Simulation summary

When Ta substituting for La (Ta$_\text{La}$) (site 1 of 2) in C-type lanthanum sesquioxide (1 out of 16) is calculated with DFT (r2SCAN) (remark: doubtful), the substitutional energy is 4.11 eV. When Nb2S9 (space group P-1) is calculated with DFT-LDA (remark: doubtful: it includes the strain energy of another functional's geometry), the formation enthalpy is -0.75 eV per atom. When the (100) surface of ZrAgAl (space group I4mm) (10.6 Å film) is calculated with hybrid DFT (HSE06), the computed VBM–CBM gap is 0.00 eV. We ran hybrid DFT (HSE06) on Ru substituting for Mg (Ru$_\text{Mg}$) in MgB$_4$ (magnesium tetraboride) (space group Pnma, orthorhombic) (1 out of 8) (remark: doubtful: the moment doesn't fit the electron count, so bands are partly filled on this k-mesh) and found that its computed HOMO-LUMO gap is 0.000 eV, its net spin magnetic moment per cell is 1.5 μB and its largest atomic spin magnetic moment is 0.844 μB. When Sn$_3$Pd$_2$Ca$_2$Ge (space group Cm, monoclinic) is calculated with PET-MAD-S 1.6 (machine-learned potential), the volume is 22.1 Å³/atom. When ordered Mg$_{0.25}$Zn$_{0.75}$O (space group Cc, monoclinic) is calculated with DFT (r2SCAN), the lattice parameter a is 6.484 Å, the b is 11.23 Å and the lattice parameter c is 6.110 Å. We ran DFT (PBEsol) on the (010) surface of NaMn3O6 (space group C2/m) (16.9 Å film) and found that its work function is 4.58 eV. When Ga$_4$ZnAu$_3$La$_2$ (space group P$\bar{4}$m2, tetragonal) is calculated with DFT (r2SCAN), the lattice parameter a is 4.396 Å and the lattice parameter c is 10.63 Å. When the (110) surface of PtAg2Cu3 (space group Pmmm) (4.4 Å film) is calculated with hybrid DFT (HSE06) (remark: doubtful: it includes the strain energy of another functional's geometry), the γ$_{surf}$ is 1.05 J m-2. When Co substituting for Ga (Co$_\text{Ga}$) in Ga$_2$S$_3$ (digallium trisulfide) (space group I4$_1$md, tetragonal) (1 out of 16) is calculated with DFT (PBEsol) (remark: doubtful), the computed widest DOS gap near the Fermi level E$_F$ is 1.055 eV. In experiments on undoped Ga2S3 (Cc), the band gap is 3.2 eV. When As$_4$SeS$_3$Br$_4$ (space group Cm, monoclinic) is calculated with BEEF-vdW, the volume is 30.0 Å³/atom. When Mg$_5$Sb (100) (space group Cmmm, orthorhombic) (4.4 Å thick) is calculated with r2SCAN+D3(BJ), the work function is 3.88 eV. When Ca$_2$SrN$_2$ (11$\bar{2}$0) (space group P$\bar{3}$m1, trigonal) (9.8 Å thick) is calculated with hybrid DFT (HSE06), the computed VBM–CBM gap is 1.34 eV. When MnRbI$_3$ (space group P$\bar{1}$, triclinic) is calculated with DFT (PBEsol), the largest atomic spin magnetic moment is 4.193 μB. When Zn$_3$MgSeSTe$_2$ (space group C2, monoclinic) is calculated with hybrid DFT (HSE06), the computed VBM–CBM gap is 2.12 eV. We ran r2SCAN+SOC on Hf substituting for Nb (Hf$_\text{Nb}$) (site 2 of 2) in ordered Ta$_{0.625}$Nb$_{0.375}$C (space group R$\bar{3}$m, rhombohedral) (16.7% Hf doping) and found that its DOS within ~0.4 eV of E$_F$ is 0.314 states/eV per atom. We ran DFT (PBEsol) on GaYN$_2$ (space group P3$_1$21, trigonal) and found that its volume is 13.6 Å³/atom. We ran mTASK on ZnCd3STe3 (space group R3m) and found that its conduction-band effective mass is 0.16 m_e. We ran r2SCAN+rVV10+SOC on GaPdLa (10$\bar{1}$0) (space group P$\bar{6}$2m, hexagonal) (18.6 Å thick) and found that its DOS within ~0.2 eV of E$_F$ is 0.658 states/eV per atom. When the (101) surface of SrNi4Ga2 (space group I4/mcm) (7.9 Å film) is calculated with DFT (r2SCAN), the γ$_{surf}$ is 1.32 J m-2. When Sn$_2$TiS$_2$SeTe$_3$ (space group P1, triclinic) is calculated with r2SCAN+D3(BJ), the ρ$_{calc}$ is 5.445 g/cm3, the average nearest-neighbor distance is 2.618 Å, the lattice parameter a is 6.641 Å, the b is 6.650 Å, the lattice parameter c is 7.473 Å and the average bond length from Ti to its 6 closest atoms is 2.648 Å. We ran DFT (r2SCAN) on neutral antisite Mg on the Co sublattice (Mg$_\text{Co}$) in CoZrMg (space group Cmcm, orthorhombic) (relative to the pure elements, supercell of 36 atoms) (remark: doubtful: it includes the strain energy of another functional's geometry) and found that its formation energy is 1.58 eV. When Na2LaYTe2S2 (space group P2/m) is calculated with PET-OMat-S (machine-learned potential) (remark: doubtful: the cell and its end members may not have kept one structure), the mixing enthalpy with respect to P2/m Na$_2$LaYS$_4$ and P2/m Na$_2$LaYTe$_4$ is 69.13 meV per atom. When Au$_2$KRbS$_2$ (space group Amm2, orthorhombic) is calculated with PBEsol+D3, the formation enthalpy is -0.71 eV per atom.